| Compound | System | Theory | Remark | Result |
|---|---|---|---|---|
| bixbyite (Ia-3) In$_{2}$O$_{3}$ with a hydroxylated (111) face carrying bridging OH at an areal density of 3.4 nm⁻² | surface In atom (bonded to 5 O, and to F of the adsorbate; 1.7 Å below the adsorbate-free surface's top heavy atom) beside reacted HF (split into F (on In) and H (on O)), coverage 0.56 × 10¹⁴ cm⁻² | HSE06 ΔSCF on r2SCAN+rVV10 geometries | its lab check passed, but had no case like this; other products may be lower | In 3d5/2 binding energy shift relative to the substrate peak 0.46 eV |
| Ir(111) slab with a p(2×2) array of O adatoms in threefold fcc positions (¼ monolayer) | In atom (bonded to 3 Cl, and to 3 Ir of the surface) of intact adsorbed InCl3, coverage 0.98 × 10¹⁴ cm⁻² | PBEsol ΔSCF on r2SCAN+rVV10 geometries | not checked against measurements; partly dissociated, with a bond stretched by over 18% | E$_{B}$(In 3d5/2) + Φ(adsorbate-free surface) − E$_{B}$(In 3d5/2 of In bonded to 3 Cl in gas-phase InCl$_{3}$) -3.34 eV |